* bare Mo(110) versus AlN(0001), with NH2 on three in four of the top Al atoms and NH3 on the rest, initial uptake of MoCl5 after the inhibitor ethanol (100 Pa; a layer with a one-molecule gap in each cell wherever it stays), precursor at 10 Pa: transition-state theory on optB88-vdW//r2SCAN+rVV10 (no better than guessing on published processes) (remark: r2SCAN+rVV10 missed its lab check on sticking probabilities; first steps on ideal surfaces, not a film's selectivity; this approach missed its lab check on selectivity; uptake on AlN may be too low; uptake on Mo(110) is rough) log10[uptake rate on Mo(110) / uptake rate on AlN] at 250 °C 2.9, log10[uptake rate on Mo(110) / uptake rate on AlN] at 400 °C 3.4, log10[uptake rate on Mo(110) / uptake rate on AlN] at 550 °C 3.6